DFT results

- clean Ge(100)-p(2×2) with buckled dimers, N atom (in C6H18N3Sn; bonded to 2 C and Sn) of reacted Sn(NMe2)4 (split into C6H18N3Sn (on Ge) and C2H6N (on Ge)), surface concentration Γ = 0.78 nm⁻²: HSE06 ΔSCF on r2SCAN+rVV10 geometries (remark: not checked against measurements; other products may be lower) core-level N 1s binding-energy shift (relative to N bonded to 2 C and Sn in gaseous Sn(NMe2)4) -0.84 eV